Calculated properties

| Crystal | Symmetry | Method | Formation energy [eV/atom] |
|---|---|---|---|
| ZrTe3 | P4/mmm | DFT (LDA) | -0.2 |